Computed values

Q: What does DFT (r2SCAN) give for H_i in a-In-Si-O (In:Si = 5:1) (remark: a learned potential made the glass; not checked against measurements; the RPA puts such levels lower in energy; some of its traps are shallow in r2SCAN, and may ionise in a larger cell)?
A: The std. dev. of the charge-state transition level ε(+1/-1) over sites is 0.17 eV and the std. dev. of ε(+1/-1) across sites, each charge state taken after any hop to lower energy is 0.21 eV.

Q: What does r2SCAN+rVV10 give for a neutral As atom on Si's site in clean Si(001)-2×1, strained by +1.5% in its plane (slab area 2.44 nm² per cell) (remark: a carrier lies partly on the slab's underside; the reference's carrier lies at the surface, so it depends on that one's depth)?
A: The Hirshfeld charge of the As atom (in the top atomic layer) is -0.05 e, the Hirshfeld charge of the As atom (in the second atomic layer) is 0.01 e, the Hirshfeld charge of the As atom (in the third atomic layer (between the dimer rows)) is 0.03 e, the Hirshfeld charge of the As atom (in the third atomic layer (under a dimer row)) is 0.03 e, the Hirshfeld charge of the As atom (in the fourth atomic layer (between the dimer rows)) is 0.03 e and the Hirshfeld charge of the As atom (in the fourth atomic layer (under a dimer row)) is 0.00 e.

Task: estimate the PBE0-D4//rev-vdW-DF2 result for solid Cu(C11H19O2)(C8H18Si2) (C11H19O2 has SMILES CC(C)CC(=O)C=C([O-])C(C)(C)C, C8H18Si2 has SMILES C[Si](C)(C)C#C[Si](C)(C)C) (P21/c phase, molecular solid, 4 formula units in each primitive cell) (remark: the same calculation in rev-vdW-DF2 missed its lab check on differences between like compounds; melting and decomposition are ignored; this method overstates metal-organics' vapor pressures, on average over tenfold; a very soft mode may overstate the entropy and pressure).
Answer: log10 of the 25 °C saturation vapor pressure in Pa -1.1 and log10 of the 75 °C saturation vapor pressure in Pa 2.0

Task: estimate the rev-vdW-DF2 result for the band of the O-H stretch of hydrogen-bonded OH bonded to Mo (one mode per cell) at the reacting site after the step O-MoCl3(OH)* + H2O → O-MoCl2(OH)2* + HCl (earlier: MoCl5 binds at O-H and loses Cl as HCl, then H2O replaces the grafted group's Cl with OH, releasing HCl) on α-cristobalite SiO₂(101) surface with 4.9 single silanol groups per nm² (supercell cross-section 1.6 nm²) (remark: the product may have lower forms).
Answer: mean length of the bonds involved in the stretch 1.010 Å